DFT-r2SCAN gives Ga$_4$AlSb$_4$As (No. 119) a hole mass (harmonic mean over directions) of 0.092 m_e.

HSE03 predicts that Al$_2$Ga$_2$PAsSb$_2$ (No. 38) has a hole mass (harmonic mean over directions) of 0.181 m_e and an energy of mixing from Ga4PAsSb2 and Al4PAsSb2 in the Amm2 structure of 2.958 meV/atom.